DFT results

NaBaSnBiO6 (space group F-43m) / DFT-PBE / unit-cell edge length a 8.402 Å / mass per unit volume 6.539 g/cm³ / mean nearest-neighbor separation 2.261 Å